Relaxed structures from a DFT study of interstitial Au at the Frank partial of interstitial type in Si (Fd-3m)

They can include metastable forms and reference structures, such as a clean host or a free molecule. Learned potentials proposed many of the starting structures, and made any amorphous part.

The defect in the dipole's cell (AuSi624, net moment 1 μB), relaxed in r2SCAN:
625
Lattice="20.0514 -20.3168 -0.0005 20.2121 20.3168 -0.0013 0 0 15.3992" pbc="T T T"
Si 25.358 -12.411 0.012
Si 25.368 -10.073 0.043
Si 18.649 -9.761 0.018
Si 14.121 -9.152 0.01
Si 20.895 -9.021 0.032
Si 14.134 -6.762 0.045
Si 18.803 9.02 0.035
Si 25.589 9.185 0.011
Si 21.051 9.77 0.019
Si 14.326 10.049 0.046
Si 14.336 12.392 0.008
Si 27.653 -9.555 0.079
Si 27.645 -7.183 0.082
Si 20.912 -6.672 0.065
Si 29.922 -6.649 0.06
Si 23.189 -5.997 0.077
Si 16.368 -5.895 0.063
Si 29.935 -4.287 0.061
Si 23.222 -3.623 0.107
Si 16.38 -3.516 0.109
Si 25.506 -2.936 0.119
Si 11.799 -2.803 0.12
Si 18.656 -2.741 0.111
Si 21.064 2.745 0.124
Si 27.92 2.801 0.114
Si 23.358 3.52 0.128
Si 16.463 3.603 0.13
Si 23.351 5.905 0.069
Si 16.505 5.979 0.091
Si 9.783 6.553 0.121
Si 18.784 6.668 0.073
Si 25.584 6.789 0.057
Si 12.049 7.132 0.105
Si 12.044 9.51 0.081
Si 25.452 -0.512 0.196
Si 18.702 -0.368 0.171
Si 20.972 0.371 0.159
Si 14.174 2.894 0.158
Si 9.763 4.159 0.171
Si 27.684 0.247 0.285
Si 14.178 0.475 0.27
Si 11.916 -0.291 0.422
Si 8.296 -1.333 1.475
Si 31.303 1.376 1.456
Si 6.009 -1.131 1.605
Si 33.599 1.158 1.628
Si 33.654 -1.104 1.712
Si 5.95 1.129 1.661
Si 3.839 1.955 1.748
Si 22.071 18.352 1.743
Si 19.729 -19.146 1.765
Si 6.382 -4.757 1.848
Si 8.501 -3.626 1.846
Si 35.779 -1.933 1.766
Si 37.793 1.982 1.754
Si 22.122 16.011 1.841
Si 19.922 19.16 1.765
Si 24.121 -16.064 1.874
Si 17.561 -15.993 1.854
Si 19.755 -15.209 1.865
Si 26.445 -13.26 1.939
Si 13.095 -13.179 1.88
Si 19.751 -12.88 1.903
Si 15.277 -12.216 1.897
Si 21.984 -12.164 1.918
Si 15.278 -9.86 1.932
Si 10.815 -9.548 1.901
Si 17.505 -9.015 1.947
Si 10.857 -7.174 1.893
Si 33.323 -4.741 1.875
Si 35.612 -4.242 1.864
Si 31.217 3.685 1.885
Si 6.366 4.734 1.898
Si 33.329 4.81 1.854
Si 28.864 7.24 1.909
Si 22.203 9.03 1.946
Si 28.893 9.617 1.902
Si 24.429 9.893 1.93
Si 17.703 12.156 1.917
Si 24.432 12.251 1.892
Si 19.937 12.885 1.898
Si 13.246 13.249 1.928
Si 26.612 13.236 1.875
Si 19.928 15.217 1.858
Si 28.742 -10.455 2.013
Si 21.995 -9.834 1.955
Si 24.269 -9.226 1.97
Si 30.998 -7.519 2.005
Si 24.272 -6.876 1.997
Si 17.517 -6.655 1.983
Si 26.548 -6.288 2.009
Si 12.98 -6.017 1.973
Si 19.777 -5.891 1.995
Si 26.556 -3.911 2.027
Si 12.968 -3.584 2.034
Si 19.804 -3.526 2.03
Si 28.848 -3.388 1.977
Si 22.09 -2.81 2.04
Si 15.23 -2.731 2.043
Si 28.697 -1.054 2.007
Si 19.901 3.527 2.039
Si 19.93 5.891 2
Si 26.756 6.043 1.982
Si 13.116 6.202 2.035
Si 22.194 6.666 1.985
Si 15.396 6.825 2.012
Si 8.698 7.485 2.031
Si 15.414 9.188 1.976
Si 17.688 9.819 1.956
Si 10.958 10.424 2.009
Si 22.1 -0.428 2.083
Si 24.36 0.315 2.107
Si 17.575 0.423 2.11
Si 24.531 2.721 2.062
Si 17.609 2.798 2.057
Si 10.798 3.154 2.13
Si 26.823 3.592 2.058
Si 13.078 3.797 2.074
Si 15.307 -0.337 2.168
Si 10.878 0.719 2.423
Si 30.569 -0.165 3.013
Si 8.826 -0.065 3.337
Si 5.026 -1.92 3.55
Si 34.615 1.971 3.545
Si 32.4 -1.586 3.609
Si 7.152 1.597 3.579
Si 20.748 -18.343 3.691
Si 2.869 -1.157 3.655
Si 36.81 -1.134 3.676
Si 2.835 1.155 3.671
Si 36.77 1.181 3.663
Si 18.9 18.36 3.692
Si 20.833 -16.002 3.785
Si 23.05 -15.268 3.802
Si 16.471 -15.219 3.785
Si 23.079 -12.956 3.842
Si 16.434 -12.897 3.823
Si 18.645 -12.104 3.833
Si 11.978 -10.17 3.83
Si 9.709 -6.526 3.81
Si 5.176 -4.208 3.762
Si 9.726 -4.138 3.793
Si 32.23 -3.894 3.791
Si 7.45 3.88 3.82
Si 34.509 4.261 3.784
Si 30.062 6.7 3.836
Si 32.184 7.804 3.817
Si 27.745 10.267 3.828
Si 21.051 12.112 3.826
Si 27.786 12.63 3.803
Si 23.262 12.924 3.811
Si 16.609 12.964 3.837
Si 23.221 15.246 3.77
Si 16.63 15.28 3.795
Si 18.847 16.016 3.776
Si 25.36 -12.405 3.866
Si 25.371 -10.065 3.897
Si 18.642 -9.767 3.871
Si 27.656 -9.541 3.936
Si 14.138 -9.129 3.862
Si 20.886 -9.036 3.885
Si 27.645 -7.164 3.942
Si 14.142 -6.746 3.896
Si 20.896 -6.693 3.919
Si 29.909 -6.586 3.943
Si 23.167 -6.037 3.93
Si 16.377 -5.886 3.915
Si 30.136 4.365 3.872
Si 23.351 5.907 3.91
Si 16.505 5.979 3.939
Si 18.785 6.668 3.92
Si 25.584 6.789 3.895
Si 18.804 9.02 3.883
Si 25.591 9.185 3.856
Si 12.042 9.515 3.934
Si 21.052 9.77 3.866
Si 14.324 10.055 3.898
Si 14.332 12.4 3.859
Si 29.919 -4.194 3.956
Si 23.186 -3.68 3.962
Si 16.387 -3.509 3.961
Si 25.454 -3.022 3.965
Si 11.8 -2.804 3.97
Si 18.665 -2.736 3.964
Si 25.371 -0.646 4.014
Si 18.718 -0.365 4.026
Si 20.996 0.372 4.017
Si 21.06 2.745 3.964
Si 14.175 2.894 4.008
Si 28.143 3.075 4.018
Si 23.346 3.523 3.954
Si 16.463 3.603 3.979
Si 9.763 4.16 4.021
Si 9.783 6.555 3.972
Si 12.048 7.135 3.956
Si 14.178 0.474 4.122
Au 27.702 -0.446 4.199
Si 11.916 -0.292 4.274
Si 29.508 1.148 4.622
Si 8.293 -1.333 5.324
Si 33.638 1.176 5.438
Si 6.005 -1.132 5.452
Si 33.64 -1.085 5.516
Si 5.948 1.128 5.508
Si 19.729 -19.145 5.609
Si 35.768 -1.921 5.583
Si 3.837 1.955 5.595
Si 37.793 1.985 5.595
Si 22.072 18.352 5.588
Si 19.924 19.161 5.607
Si 24.121 -16.064 5.723
Si 17.566 -15.989 5.703
Si 19.761 -15.202 5.714
Si 10.857 -7.172 5.747
Si 6.381 -4.757 5.696
Si 33.313 -4.727 5.735
Si 35.605 -4.23 5.712
Si 8.501 -3.626 5.695
Si 6.366 4.735 5.748
Si 24.432 12.251 5.739
Si 19.937 12.886 5.746
Si 26.612 13.236 5.723
Si 19.928 15.218 5.704
Si 22.123 16.01 5.688
Si 26.447 -13.259 5.79
Si 13.131 -13.103 5.753
Si 19.759 -12.871 5.754
Si 15.307 -12.176 5.76
Si 21.995 -12.148 5.771
Si 15.294 -9.83 5.789
Si 22.014 -9.813 5.807
Si 10.816 -9.546 5.757
Si 24.292 -9.19 5.825
Si 17.518 -8.997 5.802
Si 17.526 -6.64 5.838
Si 12.981 -6.016 5.826
Si 19.785 -5.879 5.849
Si 31.438 1.66 5.806
Si 33.412 4.913 5.753
Si 19.931 5.891 5.847
Si 26.739 6.071 5.833
Si 22.194 6.666 5.83
Si 28.854 7.258 5.768
Si 22.204 9.03 5.793
Si 15.414 9.189 5.824
Si 28.89 9.63 5.761
Si 17.688 9.82 5.803
Si 24.43 9.893 5.777
Si 17.703 12.156 5.763
Si 13.245 13.261 5.782
Si 28.743 -10.452 5.865
Si 30.997 -7.505 5.859
Si 24.312 -6.828 5.853
Si 26.598 -6.206 5.872
Si 26.633 -3.796 5.892
Si 12.969 -3.583 5.886
Si 19.815 -3.516 5.887
Si 28.925 -3.14 5.924
Si 22.102 -2.798 5.892
Si 15.231 -2.73 5.894
Si 22.144 -0.416 5.943
Si 24.525 2.732 5.863
Si 17.611 2.798 5.905
Si 19.903 3.527 5.884
Si 26.786 3.636 5.89
Si 13.078 3.797 5.923
Si 31.284 3.934 5.871
Si 13.116 6.203 5.885
Si 15.396 6.825 5.86
Si 8.7 7.487 5.882
Si 10.958 10.433 5.861
Si 15.309 -0.337 6.018
Si 24.43 0.326 5.956
Si 17.577 0.423 5.959
Si 10.798 3.154 5.98
Si 10.875 0.719 6.273
Si 29.002 -0.678 6.373
Si 8.821 -0.065 7.187
Si 5.024 -1.921 7.398
Si 30.97 0.097 7.442
Si 7.147 1.597 7.429
Si 34.636 1.956 7.399
Si 20.748 -18.342 7.537
Si 32.6 -1.579 7.517
Si 2.867 -1.157 7.503
Si 36.803 -1.136 7.51
Si 2.834 1.155 7.518
Si 36.789 1.18 7.514
Si 18.896 18.36 7.528
Si 20.836 -16.001 7.634
Si 16.502 -15.214 7.648
Si 5.176 -4.209 7.611
Si 9.724 -4.135 7.644
Si 23.221 15.245 7.618
Si 16.633 15.281 7.638
Si 18.85 16.016 7.623
Si 23.053 -15.265 7.651
Si 23.084 -12.952 7.692
Si 16.45 -12.89 7.679
Si 25.364 -12.398 7.715
Si 18.66 -12.09 7.687
Si 11.961 -10.193 7.689
Si 25.379 -10.056 7.748
Si 18.66 -9.749 7.722
Si 14.125 -9.14 7.717
Si 20.908 -9.006 7.735
Si 14.136 -6.753 7.75
Si 9.707 -6.522 7.662
Si 32.248 -3.865 7.667
Si 7.45 3.879 7.669
Si 34.554 4.249 7.655
Si 29.952 4.296 7.744
Si 29.977 6.657 7.717
Si 25.574 6.806 7.749
Si 32.136 7.768 7.679
Si 18.805 9.02 7.73
Si 25.586 9.197 7.71
Si 21.053 9.77 7.714
Si 14.326 10.055 7.746
Si 27.741 10.278 7.685
Si 21.051 12.112 7.674
Si 14.334 12.399 7.707
Si 27.782 12.638 7.656
Si 23.262 12.924 7.66
Si 16.611 12.964 7.682
Si 27.664 -9.528 7.786
Si 27.66 -7.146 7.793
Si 20.93 -6.655 7.769
Si 29.923 -6.562 7.797
Si 23.21 -5.97 7.78
Si 16.372 -5.889 7.767
Si 29.935 -4.162 7.828
Si 23.256 -3.593 7.811
Si 16.384 -3.511 7.813
Si 25.547 -2.884 7.826
Si 11.799 -2.803 7.82
Si 18.662 -2.736 7.815
Si 21.064 2.746 7.807
Si 27.927 2.873 7.837
Si 23.353 3.52 7.787
Si 16.463 3.603 7.827
Si 23.348 5.906 7.756
Si 16.506 5.979 7.788
Si 9.784 6.554 7.821
Si 18.785 6.668 7.768
Si 12.048 7.136 7.805
Si 12.043 9.517 7.782
Si 25.561 -0.459 7.92
Si 18.718 -0.364 7.874
Si 20.997 0.373 7.86
Si 14.175 2.892 7.856
Si 9.763 4.16 7.87
Si 14.176 0.474 7.969
Si 11.914 -0.292 8.122
Si 27.822 0.351 8.115
Si 8.289 -1.333 9.175
Si 6 -1.133 9.302
Si 33.71 1.17 9.339
Si 31.427 1.39 9.345
Si 33.784 -1.092 9.433
Si 5.943 1.128 9.359
Si 3.832 1.954 9.446
Si 37.806 1.985 9.448
Si 22.067 18.351 9.434
Si 19.738 -19.146 9.459
Si 6.379 -4.754 9.548
Si 8.499 -3.625 9.546
Si 35.875 -1.945 9.471
Si 22.123 16.01 9.537
Si 19.916 19.159 9.453
Si 24.122 -16.065 9.573
Si 17.583 -15.989 9.562
Si 19.774 -15.2 9.57
Si 26.448 -13.258 9.638
Si 13.096 -13.181 9.592
Si 19.767 -12.868 9.606
Si 15.279 -12.214 9.605
Si 22 -12.143 9.62
Si 15.282 -9.858 9.635
Si 10.811 -9.542 9.612
Si 17.51 -9.009 9.649
Si 10.855 -7.169 9.599
Si 33.331 -4.734 9.588
Si 35.625 -4.244 9.568
Si 31.207 3.699 9.597
Si 6.366 4.735 9.597
Si 33.331 4.811 9.574
Si 28.827 7.281 9.639
Si 22.202 9.029 9.642
Si 28.881 9.646 9.622
Si 24.425 9.898 9.631
Si 17.705 12.156 9.61
Si 24.429 12.255 9.592
Si 19.938 12.884 9.595
Si 26.609 13.239 9.577
Si 13.255 13.256 9.634
Si 19.929 15.217 9.553
Si 28.746 -10.45 9.713
Si 22.019 -9.808 9.656
Si 24.294 -9.184 9.673
Si 31.005 -7.501 9.707
Si 24.315 -6.82 9.701
Si 17.524 -6.649 9.685
Si 26.595 -6.204 9.719
Si 12.978 -6.015 9.677
Si 19.787 -5.879 9.696
Si 26.632 -3.793 9.745
Si 12.966 -3.583 9.736
Si 19.819 -3.515 9.732
Si 22.108 -2.788 9.739
Si 15.227 -2.73 9.743
Si 24.487 2.75 9.736
Si 19.903 3.527 9.73
Si 26.74 3.633 9.745
Si 19.929 5.892 9.696
Si 26.727 6.073 9.683
Si 13.118 6.198 9.731
Si 22.192 6.665 9.678
Si 15.398 6.824 9.709
Si 8.701 7.489 9.73
Si 15.416 9.188 9.672
Si 17.69 9.819 9.652
Si 10.961 10.436 9.708
Si 28.908 -3.143 9.789
Si 22.14 -0.411 9.788
Si 17.572 0.423 9.804
Si 24.412 0.351 9.819
Si 17.61 2.799 9.752
Si 10.799 3.153 9.829
Si 13.08 3.794 9.771
Si 15.306 -0.337 9.866
Si 28.83 -0.693 10.101
Si 10.875 0.718 10.122
Si 8.821 -0.064 11.035
Si 30.849 0.076 11.125
Si 5.017 -1.919 11.249
Si 32.535 -1.579 11.32
Si 7.146 1.596 11.277
Si 34.677 1.959 11.284
Si 20.744 -18.344 11.394
Si 2.858 -1.158 11.354
Si 36.855 -1.138 11.397
Si 2.83 1.154 11.372
Si 36.822 1.176 11.375
Si 18.934 18.354 11.401
Si 20.842 -16.003 11.488
Si 23.057 -15.266 11.502
Si 16.483 -15.216 11.487
Si 23.085 -12.953 11.541
Si 16.443 -12.895 11.523
Si 18.655 -12.093 11.533
Si 11.96 -10.212 11.531
Si 9.704 -6.521 11.513
Si 5.174 -4.206 11.463
Si 9.723 -4.134 11.495
Si 32.251 -3.872 11.508
Si 7.449 3.878 11.518
Si 29.972 4.199 11.532
Si 34.528 4.248 11.487
Si 29.992 6.589 11.53
Si 32.13 7.742 11.516
Si 27.732 10.284 11.543
Si 21.05 12.111 11.525
Si 27.778 12.642 11.512
Si 23.26 12.925 11.513
Si 16.617 12.956 11.536
Si 23.22 15.247 11.47
Si 16.642 15.271 11.495
Si 18.857 16.011 11.477
Si 25.364 -12.399 11.563
Si 25.378 -10.057 11.595
Si 18.656 -9.753 11.569
Si 27.663 -9.532 11.632
Si 14.121 -9.151 11.562
Si 20.904 -9.01 11.583
Si 27.658 -7.15 11.638
Si 14.135 -6.761 11.596
Si 20.925 -6.66 11.617
Si 29.922 -6.57 11.642
Si 23.204 -5.976 11.629
Si 16.37 -5.893 11.613
Si 23.338 5.913 11.613
Si 16.507 5.978 11.638
Si 18.787 6.667 11.62
Si 25.567 6.799 11.604
Si 12.051 7.127 11.65
Si 18.805 9.02 11.582
Si 25.582 9.193 11.563
Si 12.048 9.503 11.623
Si 21.053 9.768 11.566
Si 14.328 10.05 11.596
Si 14.34 12.394 11.559
Si 29.939 -4.171 11.673
Si 23.244 -3.6 11.661
Si 16.382 -3.514 11.659
Si 25.529 -2.892 11.677
Si 11.797 -2.803 11.671
Si 18.66 -2.738 11.66
Si 18.71 -0.366 11.718
Si 20.985 0.376 11.703
Si 21.048 2.749 11.664
Si 27.907 2.836 11.672
Si 14.177 2.893 11.707
Si 23.327 3.53 11.656
Si 16.467 3.603 11.678
Si 9.763 4.157 11.719
Si 9.784 6.551 11.669
Si 25.515 -0.468 11.779
Si 14.175 0.475 11.819
Si 27.77 0.306 11.93
Si 11.913 -0.291 11.972
Si 8.289 -1.331 13.023
Si 31.382 1.373 13.053
Si 6 -1.132 13.151
Si 5.946 1.129 13.209
Si 33.669 1.158 13.17
Si 19.737 -19.147 13.322
Si 35.827 -1.943 13.309
Si 33.718 -1.106 13.256
Si 3.834 1.953 13.296
Si 37.803 1.983 13.318
Si 22.077 18.352 13.299
Si 19.929 19.159 13.327
Si 24.122 -16.067 13.424
Si 17.572 -15.991 13.404
Si 19.765 -15.203 13.414
Si 13.09 -13.189 13.434
Si 15.272 -12.22 13.449
Si 10.855 -7.179 13.444
Si 6.377 -4.75 13.4
Si 33.327 -4.737 13.436
Si 35.621 -4.247 13.416
Si 8.498 -3.623 13.396
Si 31.202 3.671 13.424
Si 6.366 4.731 13.447
Si 33.319 4.802 13.415
Si 24.429 12.253 13.444
Si 19.939 12.883 13.448
Si 26.606 13.244 13.429
Si 19.932 15.215 13.407
Si 22.125 16.01 13.391
Si 26.446 -13.263 13.486
Si 19.761 -12.873 13.453
Si 21.994 -12.15 13.468
Si 15.277 -9.864 13.482
Si 22.012 -9.815 13.504
Si 10.811 -9.556 13.453
Si 24.287 -9.195 13.521
Si 17.505 -9.015 13.497
Si 31.01 -7.543 13.534
Si 24.305 -6.833 13.549
Si 17.517 -6.654 13.533
Si 12.978 -6.021 13.523
Si 19.778 -5.886 13.544
Si 26.73 6.051 13.529
Si 22.193 6.665 13.539
Si 28.844 7.232 13.462
Si 22.201 9.03 13.498
Si 15.416 9.185 13.524
Si 28.888 9.612 13.456
Si 17.69 9.817 13.504
Si 24.426 9.895 13.485
Si 10.964 10.407 13.545
Si 17.706 12.153 13.466
Si 13.253 13.251 13.481
Si 28.745 -10.461 13.558
Si 26.587 -6.224 13.564
Si 26.618 -3.817 13.586
Si 12.966 -3.586 13.584
Si 19.806 -3.523 13.58
Si 28.897 -3.179 13.624
Si 22.091 -2.798 13.587
Si 15.228 -2.732 13.591
Si 22.103 -0.42 13.635
Si 24.479 2.74 13.589
Si 17.611 2.799 13.608
Si 19.905 3.528 13.592
Si 26.739 3.606 13.591
Si 13.079 3.796 13.622
Si 19.929 5.892 13.551
Si 13.117 6.201 13.583
Si 15.397 6.822 13.56
Si 8.699 7.481 13.577
Si 15.305 -0.338 13.714
Si 24.359 0.34 13.663
Si 17.571 0.423 13.653
Si 10.798 3.153 13.679
Si 28.808 -0.726 13.893
Si 10.876 0.719 13.972
Si 8.822 -0.064 14.885
Si 30.82 0.099 14.876
Si 5.028 -1.918 15.103
Si 7.148 1.597 15.128
Si 34.615 1.945 15.133
Si 20.752 -18.344 15.247
Si 32.485 -1.578 15.16
Si 2.872 -1.156 15.211
Si 36.805 -1.141 15.243
Si 2.838 1.156 15.224
Si 36.774 1.173 15.225
Si 20.833 -16.004 15.336
Si 16.478 -15.222 15.33
Si 5.174 -4.205 15.316
Si 9.725 -4.136 15.342
Si 34.524 4.241 15.325
Si 23.22 15.246 15.322
Si 16.638 15.274 15.345
Si 18.853 16.013 15.327
Si 18.898 18.357 15.251
Si 23.05 -15.271 15.351
Si 23.078 -12.96 15.39
Si 16.437 -12.9 15.368
Si 18.649 -12.1 15.38
Si 11.96 -10.212 15.378
Si 9.706 -6.523 15.358
Si 32.232 -3.881 15.351
Si 7.45 3.879 15.369
Si 29.984 4.181 15.375
Si 30.001 6.577 15.372
Si 32.132 7.742 15.359
Si 27.743 10.27 15.379
Si 21.051 12.112 15.378
Si 27.783 12.632 15.353
Si 23.261 12.925 15.364
Si 16.613 12.959 15.387
